Calculated properties

At the GLLB-SC level, Ga3SiCPN2 (Pm) shows a hole mass (harmonic mean over directions) of 0.402 m_e.
At the HSEsol level, Sr2NiGe (11-20) (R3m) (6.3 Å thin film) shows a density of states within about 0.2 eV of the Fermi level of 0.700 states/eV per atom.
At the SevenNet-0 (machine-learned potential) level, CaMg2Cu4 (101) (I4/mcm) (11.1 Å thin film) shows a surface energy of 0.79 J/m².
According to r²SCAN, Sc2Al (P63/mmc) has a density of states within about 0.4 eV of the Fermi level of 1.038 states/eV per atom.